Computed values

With r²SCAN+rVV10, we obtain for NiAl (110) on top of BaMg2P2 (10-11) (remark: this method failed a lab check: work of separation) a work per unit area to separate the interface into two free surfaces of 1.03 J m⁻².
Calculations on Tl (0001) on top of LaSb5O12 (10-11) with r²SCAN+rVV10 (remark: this method failed a lab check: work of separation) yield a work per unit area to separate the interface into two free surfaces of 1.17 J m⁻².
Calculations on HfSe3 (10-1) on top of Rb2SnCl6 (110) with r²SCAN+rVV10 yield a work per unit area to separate the interface into two free surfaces of 0.229 J m⁻², a shortest film–substrate distance of 3.07 Å and an interface dipole of 0.415 eV.
Calculations on YSi (010) on top of MgTa2O6 (101) with r²SCAN+rVV10 (remark: this method failed a lab check: work of separation) yield a work per unit area to separate the interface into two free surfaces of 1.52 J m⁻².
Calculations on Fd-3m PrPt2(100) on I-42m Ag2ZnSnS4(001) with r²SCAN+rVV10 (remark: this method failed a lab check: work of separation) yield a work per unit area to separate the interface into two free surfaces of 2.53 J m⁻².
Calculations on I4/mcm CuAl2(101) on Pnma TiSi(210) with r²SCAN+rVV10 yield a work per unit area to separate the interface into two free surfaces of 2.50 J m⁻², a shortest film–substrate distance of 2.35 Å and an interfacial contact potential of 0.101 eV.
With r²SCAN+rVV10, we obtain for SrAg5 (11-21) on top of Fe3Al2Si4 (010) a work per unit area to separate the interface into two free surfaces of 2.10 J m⁻², a shortest film–substrate distance of 2.52 Å and an interfacial contact potential of -0.348 eV.
With r²SCAN+rVV10, we obtain for TaB (111) on top of Ti3B4 (001), coincidence cell 2 a work per unit area to separate the interface into two free surfaces of 3.41 J m⁻², a shortest film–substrate distance of 2.19 Å and an interfacial contact potential of 0.499 eV.
Calculations on Fm-3m TbN(100) on P42/mnm SnO2(100) with r²SCAN+rVV10 yield a work per unit area to separate the interface into two free surfaces of 1.01 J m⁻², a shortest film–substrate distance of 2.44 Å and an interface dipole of -2.33 eV.
With r²SCAN+rVV10, we obtain for HfSiS (001) on top of Au (111), coincidence cell 2 a work per unit area to separate the interface into two free surfaces of 0.863 J m⁻², a shortest film–substrate distance of 2.50 Å and an interfacial contact potential of -0.402 eV.
Calculations on LaZn5 (10-10) on top of TiN (100), coincidence cell 2 with r²SCAN+rVV10 yield a work per unit area to separate the interface into two free surfaces of 1.33 J m⁻², a shortest film–substrate distance of 2.05 Å and an interfacial contact potential of 1.37 eV.
With r²SCAN+rVV10, we obtain for InGaAs2 (100) [zincblende (110)] on top of cubic ZrO2 (110) a work per unit area to separate the interface into two free surfaces of 0.745 J m⁻², a shortest film–substrate distance of 1.81 Å and an interface dipole of 1.35 eV.
Calculations on ZrNi3 (10-10) on top of CuTe (001) with r²SCAN+rVV10 yield a work per unit area to separate the interface into two free surfaces of 1.57 J m⁻², a shortest film–substrate distance of 2.47 Å and an interfacial contact potential of -0.713 eV.
Calculations on TiTe2 (0001) on top of PbSe (111) with r²SCAN+rVV10 (remark: this method failed a lab check: work of separation) yield a work per unit area to separate the interface into two free surfaces of 0.265 J m⁻².
Calculations on P-62m Pd2Si(0001) on Fm-3m VH2(111) with r²SCAN+rVV10 yield a work per unit area to separate the interface into two free surfaces of 2.18 J m⁻², a shortest film–substrate distance of 1.82 Å and an interfacial contact potential of 0.156 eV.
Calculations on TaTe4 (100) on top of cubic TaN (100) with r²SCAN+rVV10 yield a work per unit area to separate the interface into two free surfaces of 0.990 J m⁻², a shortest film–substrate distance of 2.90 Å and an interfacial contact potential of 1.70 eV.
Calculations on MgO (100) on top of PbS (100) with r²SCAN+rVV10 yield a work per unit area to separate the interface into two free surfaces of 0.512 J m⁻², a shortest film–substrate distance of 2.98 Å and an interface dipole of 0.104 eV.
With r²SCAN+rVV10, we obtain for PbSe (100) on top of Li2AgSb (100) a work per unit area to separate the interface into two free surfaces of 0.716 J m⁻², a shortest film–substrate distance of 2.54 Å and an interface dipole of 0.197 eV.
With r²SCAN+rVV10, we obtain for Fm-3m TiN(100) on Immm CsO(011) (remark: this method failed a lab check: work of separation) a work per unit area to separate the interface into two free surfaces of 0.304 J m⁻².
With r²SCAN+rVV10, we obtain for Fm-3m Al(100) on Fm-3m MnO(100) (remark: this method failed a lab check: work of separation) a work per unit area to separate the interface into two free surfaces of 1.10 J m⁻².
Calculations on Fd-3m LaMg2(100) on Im-3m W(110), fit 4 with r²SCAN+rVV10 yield a work per unit area to separate the interface into two free surfaces of 2.77 J m⁻², a shortest film–substrate distance of 2.54 Å and an interfacial contact potential of -2.10 eV.
Calculations on Na2O (110) on top of tetragonal BaTiO3 (110), coincidence cell 4 with r²SCAN+rVV10 yield a work per unit area to separate the interface into two free surfaces of 0.912 J m⁻², a shortest film–substrate distance of 2.17 Å and an interface dipole of -0.817 eV.
Calculations on BiScO3 (010) on top of GaAs (110) with r²SCAN+rVV10 yield a work per unit area to separate the interface into two free surfaces of 0.825 J m⁻², a shortest film–substrate distance of 1.81 Å and an interface dipole of -0.601 eV.
With r²SCAN+rVV10, we obtain for CaS (100) on top of NdSF (001) a work per unit area to separate the interface into two free surfaces of 1.10 J m⁻², a shortest film–substrate distance of 2.71 Å and an interface dipole of -1.55 eV.
Calculations on AgScSe2 (10-10) on top of YOF (0001) with r²SCAN+rVV10 yield a work per unit area to separate the interface into two free surfaces of 0.693 J m⁻², a shortest film–substrate distance of 2.01 Å and an interface dipole of 2.09 eV.
Calculations on Sb2Te3 (0001) on top of PoO2 (111) with r²SCAN+rVV10 yield a work per unit area to separate the interface into two free surfaces of 0.385 J m⁻², a shortest film–substrate distance of 3.09 Å and an interface dipole of -0.564 eV.
Calculations on Ga2AsP (100) [zincblende (110)] on top of SnO2 (110) with r²SCAN+rVV10 yield a work per unit area to separate the interface into two free surfaces of 1.50 J m⁻², a shortest film–substrate distance of 1.67 Å and an interface dipole of -1.01 eV.
Calculations on P21/c ZrO2(110) on I4/mmm Ba2HfS4(101) with r²SCAN+rVV10 yield a work per unit area to separate the interface into two free surfaces of 1.43 J m⁻², a shortest film–substrate distance of 1.97 Å and an interface dipole of 0.367 eV.
Calculations on Yb (100) on top of BaMoO4 (001) with r²SCAN+rVV10 (remark: this method failed a lab check: work of separation) yield a work per unit area to separate the interface into two free surfaces of 1.86 J m⁻².
With r²SCAN+rVV10, we obtain for triclinic HfZrO4 (001) [baddeleyite (001)] on top of monoclinic BiVO4 (010), coincidence cell 2 a work per unit area to separate the interface into two free surfaces of 2.30 J m⁻², a shortest film–substrate distance of 2.20 Å and an interface dipole of -0.116 eV.
With r²SCAN+rVV10, we obtain for CuAlSe2 (101) on top of monoclinic Ga2O3 (100) a work per unit area to separate the interface into two free surfaces of 0.555 J m⁻², a shortest film–substrate distance of 1.82 Å and an interface dipole of 1.29 eV.
Calculations on C2/c BiVO4(010) on Ia-3 Lu2O3(100) with r²SCAN+rVV10 yield a work per unit area to separate the interface into two free surfaces of 1.49 J m⁻², a shortest film–substrate distance of 2.07 Å and an interface dipole of -0.00835 eV.